Calculated properties

r2SCAN+rVV10 with HSE06 band edges run on tetragonal GeO₂(100)/orthorhombic MgB₇(011) heterostructure finished: valence band offset Ev(film) − Ev(substrate) = -3.05 eV, conduction band offset Ec(film) − Ec(substrate) = -1.45 eV
r2SCAN+rVV10 with HSE06 band edges run on F-43m ZnTe(100) on Fm-3m PbS(100) finished: valence band offset Ev(film) − Ev(substrate) = 0.149 eV, conduction band offset Ec(film) − Ec(substrate) = 1.74 eV
r2SCAN+rVV10 with HSE06 band edges run on cubic LiCl(100)/hexagonal CdSe(11-20) heterostructure finished: valence band offset Ev(film) − Ev(substrate) = -1.63 eV, conduction band offset Ec(film) − Ec(substrate) = 4.80 eV
r2SCAN+rVV10 with HSE06 band edges run on rhombohedral AlF₃(10-11)/aragonite-type LaBO₃(100) heterostructure finished: valence band offset Ev(film) − Ev(substrate) = -3.05 eV, conduction band offset Ec(film) − Ec(substrate) = 0.966 eV
r2SCAN+rVV10 with HSE06 band edges run on hexagonal ZnO(10-10)/trigonal SiO₂(10-10) heterostructure finished: valence band offset Ev(film) − Ev(substrate) = 1.45 eV, conduction band offset Ec(film) − Ec(substrate) = -3.89 eV
r2SCAN+rVV10 with HSE06 band edges run on rock-salt MgO(100)/orthorhombic BaMgF₄(010) heterostructure, coincidence cell 2 finished: valence band offset Ev(film) − Ev(substrate) = 3.93 eV, conduction band offset Ec(film) − Ec(substrate) = 1.16 eV
r2SCAN+rVV10 with HSE06 band edges run on hexagonal perovskite Ba₅Ta₄O₁₅(0001)/cubic PbS(100) heterostructure finished: valence band offset Ev(film) − Ev(substrate) = -2.84 eV, conduction band offset Ec(film) − Ec(substrate) = 1.06 eV
r2SCAN+rVV10 with HSE06 band edges run on fluorite CaF₂(111)/orthorhombic SiS₂(100) heterostructure, coincidence cell 4 finished: valence band offset Ev(film) − Ev(substrate) = -3.13 eV, conduction band offset Ec(film) − Ec(substrate) = 2.48 eV
r2SCAN+rVV10 with HSE06 band edges run on P63/mmc WS2(0001) on R-3m B6As(01-12) finished: valence band offset Ev(film) − Ev(substrate) = 1.80 eV, conduction band offset Ec(film) − Ec(substrate) = -0.0857 eV
r2SCAN+rVV10 with HSE06 band edges run on cubic KZnF₃(100)/orthorhombic PbZrO₃(100) heterostructure, coincidence cell 3 finished: valence band offset Ev(film) − Ev(substrate) = -2.63 eV, conduction band offset Ec(film) − Ec(substrate) = 0.212 eV
r2SCAN+rVV10 with HSE06 band edges run on zinc-blende ZnTe(110)/tetragonal GeO₂(110) heterostructure finished: valence band offset Ev(film) − Ev(substrate) = 3.08 eV, conduction band offset Ec(film) − Ec(substrate) = 1.36 eV
r2SCAN+rVV10 with HSE06 band edges run on cubic NaCl(100)/cubic RuS₂(100) heterostructure finished: valence band offset Ev(film) − Ev(substrate) = -2.95 eV, conduction band offset Ec(film) − Ec(substrate) = 1.98 eV